Relaxed structures from a DFT study of O on P's site at the coherent twin boundary on (111) in BP (F-43m)

They can include metastable forms and reference structures, such as a clean host or a free molecule. Learned potentials proposed many of the starting structures, and made any amorphous part.

A guest at one site (B168OP167, charge +1), relaxed in r2SCAN:
336
Lattice="9.6231 -5.5559 0 0 11.1118 0 0 0 36.7155" pbc="T T T"
P 4.794 -2.767 1.941
P 8.003 -2.768 1.949
P 6.398 0.011 1.941
P 9.608 0.011 1.943
P 8.002 2.787 1.944
P 3.191 5.567 1.944
P 6.399 5.564 1.943
P 9.608 -5.543 1.952
P 3.188 0.012 1.955
P 1.586 2.785 1.952
P 4.783 2.781 1.967
P 1.587 8.358 1.967
B 9.612 -3.697 2.607
B 1.588 -0.888 2.636
B 4.795 -0.916 2.597
B 8.001 -0.913 2.595
B 3.167 1.848 2.637
B 6.397 1.86 2.601
B 9.607 1.863 2.601
B 1.589 4.639 2.599
B 4.795 4.639 2.601
B 8.004 4.639 2.599
B 3.192 7.421 2.601
B 6.395 7.418 2.595
P 9.589 -3.684 4.577
P 1.582 -0.886 4.633
P 4.799 -0.918 4.558
P 7.998 -0.908 4.554
P 3.162 1.852 4.633
P 6.4 1.863 4.561
P 9.609 1.86 4.559
P 1.588 4.638 4.558
P 4.798 4.639 4.559
P 8.005 4.64 4.558
P 3.191 7.416 4.561
P 6.39 7.419 4.554
B 3.2 -1.839 5.216
B 6.4 -1.842 5.212
B 9.595 -1.831 5.203
B 4.797 0.928 5.216
B 8.006 0.939 5.216
B 3.198 3.713 5.214
B 6.404 3.714 5.214
B 9.611 3.709 5.214
B 1.59 6.489 5.214
B 4.794 6.488 5.216
B 7.987 6.497 5.204
B 1.517 0.976 5.405
O 1.319 1.09 7.075
P 8.015 -4.605 7.153
P 9.6 -1.86 7.153
P 6.411 -1.849 7.171
P 4.836 0.942 7.166
P 8.039 0.948 7.174
P 3.176 3.632 7.158
P 6.418 3.708 7.171
P 1.602 6.478 7.171
P 4.803 6.455 7.174
P 3.207 9.232 7.166
P 0.046 9.324 7.158
B 0.108 0.154 7.722
B 1.525 2.608 7.723
B 8.004 -2.768 7.825
B 4.813 2.775 7.84
B 8.044 2.821 7.836
B 0.012 5.548 7.836
B 3.183 5.514 7.836
B 6.429 5.551 7.836
B 1.608 8.335 7.84
B 3.496 -0.165 7.948
B 6.441 -0.004 7.851
B 4.829 8.314 7.851
P 8.022 -2.779 9.809
P 0.044 0.024 9.755
P 3.259 -0.029 9.85
P 6.44 -0.003 9.83
P 1.606 2.729 9.755
P 4.826 2.774 9.82
P 8.037 2.781 9.815
P 0.018 5.543 9.817
P 3.215 5.541 9.815
P 6.436 5.547 9.817
P 1.615 8.324 9.82
P 4.827 8.315 9.83
B 3.207 3.683 10.449
B 0.019 9.272 10.449
B 8.046 -4.631 10.454
B 6.426 -1.857 10.483
B 1.626 0.914 10.463
B 4.846 0.93 10.495
B 8.043 0.923 10.477
B 0.015 3.682 10.454
B 6.433 3.699 10.479
B 1.617 6.47 10.479
B 4.827 6.464 10.477
B 3.222 9.229 10.495
P 8.041 -4.638 12.424
P 6.43 -1.86 12.441
P 1.627 0.913 12.434
P 8.037 0.921 12.438
P 0.018 3.691 12.424
P 3.211 3.689 12.423
P 6.429 3.697 12.438
P 1.617 6.474 12.438
P 4.825 6.47 12.438
P 0.015 9.266 12.423
P 4.83 0.921 12.452
P 3.222 9.247 12.452
B 6.432 -3.714 13.085
B 1.618 -0.934 13.092
B 4.827 -0.934 13.097
B 8.037 -0.935 13.085
B 0.017 1.842 13.082
B 3.222 1.845 13.092
B 6.435 1.847 13.096
B 1.615 4.62 13.086
B 4.819 4.617 13.083
B 8.034 4.626 13.086
B 0.015 7.408 13.083
B 3.222 7.394 13.096
P 6.429 -3.712 15.053
P 1.615 -0.932 15.058
P 4.824 -0.933 15.061
P 8.034 -0.933 15.053
P 0.015 1.844 15.052
P 3.219 1.846 15.058
P 6.429 1.846 15.06
P 1.615 4.622 15.054
P 4.82 4.621 15.053
P 8.032 4.625 15.054
P 0.012 7.406 15.053
P 3.22 7.4 15.06
B 4.825 -2.786 15.709
B 8.032 -2.785 15.706
B 0.011 -0.006 15.71
B 3.219 -0.006 15.711
B 6.429 -0.007 15.709
B 1.615 2.772 15.71
B 4.823 2.771 15.71
B 8.032 2.774 15.71
B 3.218 5.548 15.71
B 6.425 5.549 15.706
B 0.012 5.552 15.706
B 1.616 8.328 15.71
P 4.822 -2.784 17.676
P 8.029 -2.783 17.674
P 0.009 -0.004 17.676
P 3.216 -0.005 17.677
P 6.426 -0.005 17.676
P 1.612 2.773 17.676
P 4.82 2.773 17.676
P 8.029 2.774 17.676
P 0.009 5.552 17.674
P 3.216 5.55 17.676
P 6.424 5.551 17.674
P 1.613 8.329 17.676
B 8.027 -4.635 18.328
B 3.217 -1.857 18.329
B 6.425 -1.857 18.329
B 1.612 0.922 18.33
B 4.82 0.921 18.329
B 8.028 0.922 18.329
B 0.008 3.7 18.328
B 3.216 3.699 18.33
B 6.424 3.7 18.329
B 1.612 6.477 18.329
B 4.82 6.477 18.329
B 0.009 9.256 18.33
P 8.025 -4.633 20.295
P 3.214 -1.855 20.296
P 6.422 -1.855 20.296
P 1.61 0.923 20.296
P 4.818 0.923 20.296
P 8.025 0.923 20.296
P 0.006 3.701 20.295
P 3.213 3.701 20.296
P 6.421 3.701 20.296
P 1.61 6.479 20.296
P 4.817 6.479 20.296
P 0.006 9.257 20.296
B 6.421 -3.707 20.95
B 4.817 -0.929 20.95
B 8.025 -0.928 20.95
B 0.005 1.85 20.949
B 6.421 1.849 20.95
B 1.609 4.627 20.95
B 8.024 4.627 20.95
B 3.213 7.405 20.95
B 1.609 -0.929 20.95
B 3.213 1.849 20.95
B 4.817 4.627 20.95
B 0.005 7.405 20.95
P 6.418 -3.705 22.916
P 1.607 -0.927 22.916
P 4.814 -0.927 22.916
P 8.022 -0.927 22.916
P 0.002 1.851 22.916
P 3.21 1.851 22.916
P 6.418 1.851 22.916
P 1.606 4.629 22.916
P 4.814 4.629 22.916
P 8.022 4.629 22.916
P 0.003 7.407 22.916
P 3.21 7.407 22.916
B 4.814 -2.779 23.57
B 8.021 -2.779 23.57
B 0.002 -0.001 23.57
B 3.21 -0.001 23.57
B 6.417 -0.001 23.57
B 1.606 2.777 23.57
B 4.814 2.777 23.57
B 8.021 2.777 23.57
B 0.002 5.555 23.57
B 3.21 5.555 23.57
B 6.417 5.555 23.57
B 1.606 8.333 23.57
P 4.811 -2.777 25.535
P 8.019 -2.777 25.535
P -0.001 0.001 25.535
P 3.207 0.001 25.535
P 6.415 0.001 25.535
P 1.603 2.779 25.535
P 4.811 2.779 25.535
P 8.019 2.779 25.535
P -0.001 5.557 25.535
P 3.207 5.557 25.535
P 6.415 5.557 25.535
P 1.603 8.335 25.535
B 8.018 -4.629 26.191
B 3.206 -1.851 26.191
B 6.414 -1.851 26.191
B 9.622 -1.851 26.191
B 1.603 0.927 26.191
B 4.81 0.927 26.191
B 8.018 0.927 26.191
B 3.206 3.705 26.191
B 6.414 3.705 26.191
B 9.622 3.705 26.191
B 1.603 6.483 26.191
B 4.81 6.483 26.191
P 8.015 -4.627 28.18
P 3.203 -1.849 28.18
P 6.411 -1.849 28.18
P 9.619 -1.849 28.18
P 1.599 0.929 28.18
P 4.807 0.929 28.18
P 8.015 0.929 28.18
P 3.203 3.707 28.18
P 6.411 3.707 28.18
P 9.618 3.707 28.18
P 1.599 6.485 28.18
P 4.807 6.485 28.18
B 9.618 -5.553 28.84
B 4.807 -2.774 28.84
B 8.014 -2.775 28.84
B 3.203 0.003 28.84
B 6.41 0.003 28.84
B 9.618 0.004 28.84
B 1.599 2.782 28.84
B 4.807 2.781 28.84
B 8.014 2.781 28.84
B 3.203 5.559 28.84
B 6.41 5.559 28.84
B 1.599 8.337 28.84
P 9.615 -5.551 30.803
P 4.804 -2.773 30.803
P 8.012 -2.773 30.802
P 3.2 0.005 30.802
P 6.408 0.005 30.803
P 9.615 0.005 30.803
P 1.596 2.783 30.803
P 4.804 2.783 30.802
P 8.011 2.783 30.803
P 3.2 5.561 30.803
P 6.407 5.561 30.803
P 1.596 8.339 30.802
B 6.407 -3.699 31.457
B 9.615 -3.699 31.457
B 1.595 -0.921 31.457
B 4.803 -0.921 31.458
B 8.011 -0.921 31.457
B 3.199 1.857 31.457
B 6.407 1.857 31.458
B 9.615 1.858 31.458
B 1.596 4.636 31.459
B 4.803 4.635 31.458
B 8.01 4.635 31.459
B 3.199 7.414 31.458
P 6.405 -3.698 33.422
P 9.612 -3.697 33.422
P 1.592 -0.919 33.422
P 4.8 -0.919 33.423
P 8.009 -0.919 33.422
P 3.196 1.859 33.422
P 6.403 1.858 33.423
P 9.612 1.86 33.423
P 1.593 4.638 33.425
P 4.8 4.636 33.423
P 8.007 4.636 33.425
P 3.197 7.416 33.423
B 8.009 -4.623 34.079
B 3.195 -1.844 34.079
B 6.405 -1.845 34.078
B 9.612 -1.845 34.079
B 1.592 0.933 34.078
B 4.799 0.933 34.079
B 8.008 0.933 34.077
B 3.196 3.711 34.079
B 6.401 3.709 34.081
B 9.612 3.711 34.079
B 1.593 6.492 34.081
B 4.8 6.489 34.077
P 8.006 -4.622 36.043
P 3.193 -1.841 36.044
P 6.402 -1.844 36.042
P 9.61 -1.844 36.043
P 1.59 0.935 36.043
P 4.795 0.934 36.044
P 8.005 0.935 36.041
P 3.192 3.712 36.045
P 6.397 3.71 36.048
P 9.609 3.714 36.045
P 1.59 6.496 36.048
P 4.798 6.49 36.041
B 9.611 -5.547 36.701
B 4.796 -2.768 36.695
B 8.007 -2.77 36.699
B 3.191 0.01 36.703
B 6.4 0.009 36.695
B 9.609 0.01 36.697
B 1.59 2.785 36.701
B 4.789 2.782 36.709
B 8.004 2.786 36.698
B 3.194 5.566 36.698
B 6.401 5.564 36.697
B 1.589 8.352 36.709

A guest at one site (B168OP167, charge +1), relaxed in r2SCAN:
336
Lattice="9.6231 -5.5559 0 0 11.1118 0 0 0 36.7155" pbc="T T T"
P 4.812 -2.778 1.932
P 8.018 -2.777 1.931
P 0 0 1.931
P 3.208 0 1.931
P 6.416 0 1.932
P 1.604 2.779 1.931
P 4.813 2.779 1.931
P 8.02 2.778 1.932
P 0 5.556 1.932
P 3.208 5.556 1.932
P 6.416 5.556 1.932
P 1.604 8.332 1.931
B 6.415 -3.704 2.587
B 9.622 -3.703 2.583
B 4.812 -0.926 2.587
B 8.019 -0.926 2.587
B 3.21 1.853 2.583
B 6.416 1.852 2.588
B 1.604 4.631 2.587
B 4.812 4.63 2.588
B 8.019 4.63 2.586
B 0 7.408 2.587
B 3.208 7.408 2.587
B 1.604 10.184 2.583
P 9.621 -3.702 4.545
P 4.813 -0.926 4.55
P 3.211 1.854 4.545
P 1.604 4.631 4.55
P 8.019 4.63 4.55
P 1.604 10.183 4.545
P 6.414 -3.703 4.552
P 8.018 -0.925 4.552
P 6.417 1.853 4.552
P 4.813 4.631 4.552
P 0 7.406 4.552
P 3.208 7.406 4.552
B 8.019 -4.63 5.202
B 3.209 -1.852 5.202
B 6.416 -1.852 5.209
B 1.604 0.926 5.186
B 4.813 0.926 5.202
B 8.02 0.926 5.21
B 0 3.705 5.202
B 3.208 3.705 5.202
B 6.416 3.704 5.209
B 1.604 6.482 5.209
B 4.812 6.482 5.21
B 0 9.26 5.202
P 1.604 0.926 7.139
P 8.014 -4.627 7.166
P 6.414 -1.851 7.173
P 9.618 -1.848 7.166
P 4.818 0.929 7.166
P 8.02 0.926 7.174
P 3.214 3.708 7.166
P 6.418 3.705 7.173
P 1.604 6.48 7.172
P 4.812 6.482 7.174
P 0 9.253 7.166
P 3.209 9.253 7.166
B 4.812 -2.778 7.833
B 8.02 -2.778 7.828
B 0.002 0.001 7.792
B 3.207 0.001 7.792
B 6.416 0 7.833
B 1.604 2.777 7.791
B 4.812 2.778 7.828
B 8.02 2.778 7.833
B 0 5.556 7.833
B 3.208 5.556 7.833
B 6.416 5.556 7.833
B 1.604 8.334 7.828
P 4.812 -2.777 9.823
P 8.019 -2.777 9.817
P 3.232 -0.013 9.802
P 6.415 0 9.823
P 1.604 2.805 9.801
P 4.813 2.778 9.817
P 8.02 2.779 9.823
P 9.6 5.543 9.802
P 0.001 5.556 9.823
P 3.208 5.556 9.823
P 6.417 5.556 9.823
P 1.604 8.334 9.817
B 1.604 0.926 10.144
B 8.025 -4.624 10.482
B 6.417 -1.852 10.484
B 9.622 -1.859 10.481
B 4.806 0.932 10.482
B 8.02 0.926 10.485
B 3.21 3.697 10.481
B 6.415 3.703 10.484
B 1.604 6.483 10.484
B 4.812 6.482 10.485
B 0.008 9.262 10.482
B 3.201 9.262 10.482
P 8.094 -4.65 12.442
P 6.428 -1.858 12.444
P 3.189 -1.778 12.442
P 4.738 0.906 12.442
P 8.02 0.926 12.443
P 0.055 3.651 12.442
P 3.153 3.65 12.442
P 6.404 3.697 12.444
P 1.604 6.496 12.444
P 4.812 6.482 12.443
P 0.02 9.334 12.442
O 1.605 0.926 12.771
B 6.456 -3.71 13.101
B 8.045 -0.957 13.101
B 4.821 -0.931 13.1
B 1.604 -0.717 13.119
B 0.181 1.748 13.119
B 3.027 1.748 13.119
B 6.376 1.846 13.101
B 1.604 4.64 13.1
B 4.787 4.599 13.101
B 8.011 4.625 13.1
B 0.015 7.446 13.101
B 3.194 7.446 13.101
P 6.423 -3.707 15.062
P 1.604 -0.9 15.082
P 4.813 -0.926 15.067
P 8.027 -0.931 15.062
P 0.023 1.839 15.082
P 3.185 1.839 15.082
P 6.408 1.849 15.062
P 1.604 4.631 15.067
P 4.805 4.625 15.062
P 8.019 4.63 15.067
P 0.001 7.416 15.062
P 3.207 7.416 15.062
B 4.816 -2.778 15.715
B 8.027 -2.782 15.709
B 3.212 -0.002 15.742
B 6.418 -0.003 15.715
B 1.604 2.782 15.742
B 4.805 2.774 15.709
B 8.016 2.778 15.715
B 0.002 5.559 15.715
B 3.207 5.559 15.715
B 6.414 5.553 15.715
B 9.62 5.554 15.742
B 1.604 8.342 15.709
P 4.814 -2.779 17.682
P 8.025 -2.781 17.68
P 3.211 -0.002 17.698
P 6.418 -0.001 17.682
P 1.604 2.781 17.698
P 4.807 2.775 17.68
P 8.018 2.777 17.682
P 0.001 5.558 17.682
P 3.208 5.558 17.682
P 6.414 5.555 17.682
P 9.621 5.554 17.698
P 1.604 8.34 17.68
B 3.21 -1.854 18.339
B 6.419 -1.854 18.332
B 1.604 0.926 18.344
B 4.814 0.925 18.339
B 8.02 0.926 18.335
B 0 3.706 18.339
B 3.209 3.706 18.339
B 6.413 3.702 18.332
B 9.622 3.702 18.339
B 1.604 6.485 18.332
B 4.812 6.482 18.335
B 8.017 6.481 18.339
P 8.018 -4.63 20.303
P 6.417 -1.853 20.299
P 1.604 0.926 20.306
P 4.814 0.926 20.303
P 8.02 0.926 20.301
P -0.001 3.705 20.303
P 3.209 3.705 20.303
P 6.414 3.703 20.299
P 1.604 6.484 20.299
P 4.812 6.482 20.301
P 0 9.258 20.303
P 3.209 9.258 20.303
B 6.415 -3.704 20.955
B 1.604 -0.927 20.955
B 4.813 -0.927 20.953
B 8.019 -0.926 20.955
B -0.001 1.852 20.955
B 3.209 1.852 20.955
B 6.416 1.852 20.955
B 1.604 4.631 20.953
B 4.812 4.63 20.955
B 8.018 4.629 20.953
B 0 7.407 20.955
B 3.208 7.407 20.955
P 6.415 -3.704 22.919
P 1.604 -0.927 22.919
P 4.812 -0.926 22.918
P 8.019 -0.926 22.919
P 0 1.852 22.919
P 3.209 1.852 22.919
P 6.416 1.852 22.919
P 1.604 4.631 22.918
P 4.812 4.63 22.919
P 8.019 4.63 22.918
P 0 7.407 22.919
P 3.208 7.407 22.919
B 4.812 -2.778 23.572
B 8.019 -2.778 23.572
B 0 0 23.571
B 3.208 0 23.571
B 6.416 0 23.572
B 1.604 2.778 23.571
B 4.812 2.778 23.572
B 8.02 2.778 23.572
B 0 5.556 23.572
B 3.208 5.556 23.572
B 6.416 5.556 23.572
B 1.604 8.333 23.572
P 4.812 -2.778 25.534
P 8.019 -2.778 25.534
P 0 0 25.534
P 3.208 0 25.534
P 6.416 0 25.534
P 1.604 2.778 25.534
P 4.812 2.778 25.534
P 8.02 2.778 25.534
P 0 5.556 25.534
P 3.208 5.556 25.534
P 6.416 5.556 25.534
P 1.604 8.334 25.534
B 8.019 -4.63 26.189
B 3.208 -1.852 26.189
B 6.415 -1.852 26.189
B 1.604 0.926 26.188
B 4.812 0.926 26.189
B 8.019 0.926 26.189
B 0 3.704 26.189
B 3.208 3.704 26.189
B 6.416 3.704 26.189
B 1.604 6.482 26.189
B 4.812 6.482 26.189
B 0 9.26 26.189
P 8.019 -4.63 28.176
P 3.208 -1.852 28.176
P 6.415 -1.852 28.176
P 1.604 0.926 28.175
P 4.812 0.926 28.176
P 8.019 0.926 28.176
P 0 3.704 28.176
P 3.208 3.704 28.176
P 6.416 3.704 28.176
P 1.604 6.482 28.176
P 4.812 6.482 28.176
P 0 9.26 28.176
B 4.812 -2.778 28.834
B 8.019 -2.778 28.834
B 0 0 28.834
B 3.208 0 28.834
B 6.416 0 28.834
B 1.604 2.778 28.834
B 4.812 2.778 28.834
B 8.02 2.778 28.834
B 0 5.556 28.834
B 3.208 5.556 28.834
B 6.416 5.556 28.834
B 1.604 8.334 28.834
P 4.812 -2.778 30.795
P 8.019 -2.778 30.795
P 0 0 30.795
P 3.208 0 30.795
P 6.416 0 30.795
P 1.604 2.778 30.795
P 4.812 2.778 30.795
P 8.019 2.778 30.795
P 0 5.556 30.795
P 3.208 5.556 30.795
P 6.416 5.556 30.795
P 1.604 8.334 30.795
B 6.416 -3.704 31.449
B 1.604 -0.926 31.449
B 4.812 -0.926 31.449
B 8.019 -0.926 31.449
B 0 1.852 31.449
B 3.208 1.852 31.449
B 6.416 1.852 31.449
B 1.604 4.63 31.449
B 4.812 4.63 31.449
B 8.02 4.63 31.449
B 0 7.408 31.449
B 3.208 7.408 31.449
P 6.416 -3.704 33.412
P 1.604 -0.926 33.412
P 4.812 -0.926 33.412
P 8.019 -0.926 33.412
P 0 1.852 33.412
P 3.208 1.852 33.412
P 6.416 1.852 33.412
P 1.604 4.63 33.412
P 4.812 4.63 33.412
P 8.02 4.63 33.412
P 0 7.408 33.412
P 3.208 7.408 33.412
B 8.019 -4.63 34.066
B 3.208 -1.852 34.066
B 6.415 -1.852 34.066
B 1.604 0.926 34.066
B 4.812 0.926 34.066
B 8.02 0.926 34.066
B 0 3.704 34.066
B 3.208 3.704 34.066
B 6.416 3.704 34.066
B 1.604 6.482 34.066
B 4.812 6.482 34.066
B 0 9.26 34.066
P 8.019 -4.63 36.03
P 3.208 -1.852 36.03
P 6.415 -1.852 36.029
P 1.604 0.926 36.03
P 4.812 0.926 36.03
P 8.02 0.926 36.03
P 0 3.704 36.03
P 3.208 3.704 36.03
P 6.416 3.704 36.029
P 1.604 6.481 36.029
P 4.812 6.482 36.03
P 0 9.26 36.03
B 4.812 -2.778 36.684
B 8.019 -2.777 36.684
B 0 0 36.684
B 3.208 0 36.684
B 6.416 0 36.684
B 1.604 2.778 36.684
B 4.813 2.779 36.684
B 8.02 2.778 36.684
B 0 5.556 36.684
B 3.208 5.556 36.684
B 6.416 5.556 36.684
B 1.604 8.333 36.684

A guest at one site (B168OP167, charge +1), relaxed in r2SCAN:
336
Lattice="9.6231 -5.5559 0 0 11.1118 0 0 0 36.7155" pbc="T T T"
P 8.011 -2.785 1.944
P 3.199 -0.006 1.944
P 6.407 -0.007 1.945
P 9.615 -0.007 1.944
P 1.595 2.771 1.944
P 4.802 2.771 1.944
P 8.009 2.771 1.945
P 6.405 5.549 1.945
P 9.614 5.55 1.944
P 3.198 5.55 1.945
P 1.595 8.328 1.944
P 4.803 8.328 1.944
B 9.614 -3.711 2.6
B 4.802 -0.932 2.6
B 8.012 -0.934 2.601
B 3.198 1.845 2.6
B 6.404 1.844 2.601
B 9.614 1.846 2.599
B 1.595 4.623 2.6
B 4.8 4.622 2.601
B 8.01 4.623 2.599
B 3.198 7.404 2.601
B 6.406 7.401 2.599
B 1.595 10.18 2.6
P 9.613 -3.713 4.565
P 4.799 -0.933 4.566
P 8.01 -0.936 4.567
P 3.194 1.843 4.566
P 6.401 1.842 4.567
P 9.611 1.844 4.564
P 1.593 4.621 4.566
P 4.797 4.62 4.567
P 8.007 4.622 4.562
P 3.196 7.404 4.567
P 6.404 7.4 4.564
P 1.592 10.179 4.565
B 6.404 -1.86 5.218
B 9.617 -1.864 5.226
B 1.592 0.918 5.223
B 4.794 0.916 5.227
B 8.007 0.917 5.218
B 3.191 3.692 5.227
B 6.402 3.695 5.217
B 9.611 3.697 5.219
B 1.592 6.474 5.218
B 4.798 6.474 5.218
B 8.008 6.473 5.219
B 3.195 9.258 5.226
P 6.401 -1.861 7.179
P 9.615 -1.867 7.195
P 1.587 0.915 7.189
P 4.789 0.916 7.196
P 8.005 0.915 7.178
P 3.189 3.687 7.196
P 6.402 3.695 7.176
P 9.61 3.695 7.182
P 1.59 6.472 7.179
P 4.796 6.473 7.178
P 8.006 6.473 7.182
P 3.192 9.259 7.195
B 8.005 -2.786 7.837
B 6.399 -0.009 7.837
B 9.611 -0.01 7.836
B 4.8 2.77 7.839
B 8.005 2.767 7.831
B 3.193 5.544 7.837
B 6.4 5.547 7.831
B 9.613 5.549 7.844
B 1.59 8.324 7.837
B 4.798 8.327 7.836
B 3.173 0.003 7.874
B 1.59 2.744 7.874
P 8.008 -2.788 9.82
P 6.402 -0.011 9.821
P 9.614 -0.007 9.818
P 4.803 2.772 9.823
P 8.002 2.762 9.814
P 3.192 5.548 9.821
P 6.394 5.547 9.814
P 9.591 5.536 9.834
P 1.591 8.327 9.82
P 4.802 8.328 9.818
P 3.165 0.003 9.895
P 1.586 2.738 9.895
B 6.407 -1.861 10.481
B 9.614 -1.855 10.479
B 4.799 0.926 10.486
B 8.009 0.915 10.477
B 3.203 3.691 10.486
B 6.405 3.697 10.479
B 9.598 3.685 10.471
B 1.593 6.477 10.481
B 4.798 6.477 10.477
B 7.991 6.468 10.471
B 3.201 9.252 10.479
B 1.517 0.875 10.674
O 1.32 0.761 12.323
P 6.422 -1.855 12.437
P 3.179 -1.781 12.422
P 4.845 0.913 12.435
P 8.044 0.908 12.432
P 0.048 3.642 12.422
P 3.214 3.737 12.435
P 6.419 3.705 12.436
P 9.605 3.714 12.42
P 1.606 6.487 12.437
P 4.809 6.511 12.432
P 8.02 6.46 12.42
B 1.53 -0.757 12.987
B 0.111 1.702 12.987
B 6.431 -3.699 13.095
B 8.046 -0.963 13.095
B 4.815 -0.923 13.102
B 6.453 1.86 13.109
B 1.609 4.63 13.102
B 8.011 4.624 13.092
B 4.838 4.656 13.109
B 0.013 7.417 13.095
B 3.19 7.448 13.095
B 3.51 2.025 13.219
P 1.604 -0.862 15
P 8.04 -0.928 15.05
P 0.057 1.818 15
P 3.217 7.425 15.05
P 6.433 -3.698 15.051
P 4.825 -0.921 15.058
P 3.225 1.861 15.091
P 6.441 1.854 15.064
P 1.616 4.638 15.058
P 4.827 4.649 15.064
P 8.028 4.634 15.055
P 0.015 7.419 15.051
B 4.827 -2.772 15.709
B 8.055 -2.786 15.671
B 0.01 0.004 15.715
B 3.223 0.005 15.704
B 6.433 -0.001 15.71
B 1.617 2.787 15.704
B 4.857 2.803 15.722
B 8.039 2.786 15.716
B 0.014 5.564 15.709
B 3.217 5.57 15.71
B 6.433 5.568 15.716
B 1.616 8.367 15.671
P 4.826 -2.772 17.672
P 8.047 -2.781 17.654
P 0.012 0.005 17.676
P 3.218 0.006 17.673
P 6.431 0.003 17.673
P 1.616 2.782 17.673
P 4.827 2.786 17.685
P 8.035 2.784 17.679
P 0.013 5.564 17.672
P 3.219 5.567 17.673
P 6.429 5.564 17.679
P 1.616 8.358 17.654
B 8.035 -4.624 18.328
B 6.436 -1.852 18.315
B 3.221 -1.845 18.323
B 1.615 0.931 18.328
B 4.825 0.93 18.326
B 8.033 0.931 18.329
B 0.014 3.71 18.323
B 3.219 3.712 18.326
B 6.433 3.713 18.331
B 1.615 6.498 18.315
B 4.824 6.489 18.329
B 0.014 9.268 18.328
P 8.031 -4.624 20.294
P 6.431 -1.85 20.286
P 3.218 -1.846 20.29
P 1.615 0.931 20.294
P 4.823 0.93 20.293
P 8.031 0.93 20.294
P 0.011 3.709 20.29
P 3.218 3.71 20.293
P 6.427 3.709 20.297
P 1.614 6.493 20.286
P 4.822 6.488 20.294
P 0.012 9.265 20.294
B 6.427 -3.7 20.946
B 1.615 -0.921 20.947
B 4.824 -0.923 20.941
B 8.031 -0.922 20.945
B 0.011 1.857 20.947
B 3.218 1.857 20.946
B 6.426 1.856 20.947
B 1.614 4.638 20.941
B 4.821 4.635 20.947
B 8.031 4.636 20.946
B 0.01 7.414 20.946
B 3.218 7.414 20.945
P 6.424 -3.7 22.912
P 1.613 -0.922 22.913
P 4.821 -0.923 22.91
P 8.028 -0.923 22.912
P 0.009 1.856 22.913
P 3.216 1.856 22.912
P 6.424 1.855 22.913
P 1.612 4.635 22.91
P 4.82 4.634 22.913
P 8.028 4.634 22.913
P 0.009 7.412 22.912
P 3.216 7.412 22.912
B 4.819 -2.775 23.566
B 8.027 -2.775 23.566
B 0.008 0.004 23.566
B 3.217 0.003 23.565
B 6.424 0.003 23.565
B 1.612 2.782 23.565
B 4.819 2.781 23.566
B 8.027 2.781 23.566
B 0.008 5.559 23.566
B 3.215 5.56 23.565
B 6.423 5.559 23.566
B 1.612 8.337 23.566
P 4.817 -2.776 25.531
P 8.025 -2.776 25.531
P 0.006 0.002 25.531
P 3.214 0.002 25.53
P 6.421 0.002 25.531
P 1.61 2.781 25.53
P 4.817 2.78 25.531
P 8.025 2.78 25.531
P 0.006 5.558 25.531
P 3.213 5.558 25.531
P 6.421 5.558 25.531
P 1.61 8.336 25.531
B 8.024 -4.628 26.186
B 3.213 -1.85 26.186
B 6.421 -1.85 26.186
B 1.609 0.928 26.185
B 4.817 0.928 26.186
B 8.024 0.928 26.186
B 0.005 3.706 26.186
B 3.213 3.706 26.186
B 6.421 3.706 26.186
B 1.609 6.484 26.186
B 4.817 6.484 26.186
B 0.005 9.262 26.186
P 8.022 -4.63 28.176
P 3.21 -1.852 28.175
P 6.418 -1.852 28.176
P 1.606 0.926 28.175
P 4.814 0.926 28.175
P 8.022 0.926 28.175
P 0.002 3.704 28.175
P 3.21 3.704 28.175
P 6.418 3.704 28.176
P 1.606 6.482 28.176
P 4.814 6.482 28.175
P 0.002 9.26 28.176
B 4.813 -2.778 28.835
B 8.021 -2.778 28.835
B 0.002 0 28.835
B 3.21 0 28.835
B 6.417 0 28.835
B 1.606 2.778 28.835
B 4.813 2.778 28.835
B 8.021 2.778 28.835
B 0.002 5.556 28.835
B 3.21 5.556 28.835
B 6.417 5.556 28.835
B 1.606 8.334 28.835
P 8.019 -2.78 30.798
P 3.207 -0.002 30.798
P 6.415 -0.002 30.798
P 1.603 2.776 30.798
P 4.811 2.776 30.798
P 8.019 2.776 30.798
P -0.001 5.554 30.798
P 3.207 5.554 30.798
P 6.415 5.554 30.798
P 1.603 8.332 30.798
P 4.811 8.332 30.798
P -0.001 11.11 30.798
B 9.622 -3.706 31.453
B 4.811 -0.928 31.453
B 8.018 -0.928 31.453
B 3.207 1.85 31.453
B 6.414 1.85 31.453
B 9.622 1.85 31.453
B 1.603 4.628 31.453
B 4.811 4.628 31.453
B 8.018 4.628 31.452
B 3.207 7.406 31.453
B 6.414 7.406 31.453
B 1.603 10.184 31.453
P 9.62 -3.707 33.418
P 4.808 -0.929 33.418
P 8.016 -0.929 33.418
P 3.204 1.849 33.418
P 6.412 1.849 33.418
P 9.62 1.849 33.418
P 1.6 4.627 33.418
P 4.808 4.627 33.418
P 8.016 4.627 33.418
P 3.204 7.405 33.418
P 6.412 7.405 33.418
P 1.6 10.183 33.418
B 6.412 -1.855 34.073
B 9.619 -1.855 34.073
B 1.6 0.923 34.073
B 4.808 0.922 34.073
B 8.015 0.922 34.073
B 3.204 3.701 34.073
B 6.412 3.7 34.073
B 9.619 3.7 34.073
B 1.6 6.479 34.073
B 4.808 6.479 34.073
B 8.015 6.478 34.073
B 3.204 9.256 34.073
P 6.409 -1.857 36.039
P 9.617 -1.857 36.039
P 1.598 0.921 36.039
P 4.806 0.921 36.039
P 8.013 0.921 36.039
P 3.201 3.699 36.039
P 6.409 3.699 36.039
P 9.617 3.699 36.039
P 1.598 6.477 36.039
P 4.805 6.477 36.039
P 8.013 6.477 36.039
P 3.201 9.255 36.039
B 8.013 -2.783 36.694
B 3.201 -0.005 36.694
B 6.409 -0.005 36.695
B 9.617 -0.005 36.694
B 1.597 2.773 36.694
B 4.805 2.773 36.695
B 8.012 2.772 36.695
B 3.201 5.551 36.695
B 6.408 5.551 36.695
B 9.617 5.551 36.694
B 1.597 8.329 36.694
B 4.805 8.329 36.694
